Calculated properties

Within r2SCAN+rVV10, Na2BiCuCl6 in R3 (remark: without LO-TO splitting) is found to have a highest zone-center phonon frequency of 269 cm⁻¹. Within r2SCAN, quasi-harmonic to first order, RuSbAs in Pmn21 is found to have a mean linear thermal expansion at 300 K by r2SCAN of 7.0 10⁻⁶/K, a mean linear thermal expansion from 300 to 1000 K by r2SCAN of 7.3 10⁻⁶/K and a mean Grüneisen parameter at 300 K by r2SCAN of 1.43. Within DFT (r2SCAN), BaCO3 in Pmmn is found to have an electronic permittivity of 3.06, a lowest optical vibration at Γ of 82 cm⁻¹, a highest vibration at Γ, with the longitudinal shift of 1537 cm⁻¹, a lowest polar vibration of 98 cm⁻¹ and a static birefringence of 0.72. Within r2SCAN+rVV10, LiAcCl4 in I41/a is found to have a density of 4.02 g/cm³, an energy above competing phases of 30 meV/atom and a cohesive energy of 4.44 eV/atom. Within hybrid DFT (HSE06), the gallium aluminum nitride Ga2AlN3 in Pmn21 is found to have a volume of 11.0 Å³ per atom. ordered Ga0.5Al0.5Br2 in Pnna was studied in hybrid DFT (HSE06), where its calculated band gap equals 4.74 eV. Within DFT (r2SCAN), Ca3Zn2Ga2 in Immm is found to have a volume of 23.9 Å³ per atom. Within DFT (r2SCAN), CsBrCl4 in P63/mmc is found to have a density of 2.81 g/cm³, an energy above competing phases of 26 meV/atom and a cohesive energy of 2.06 eV/atom.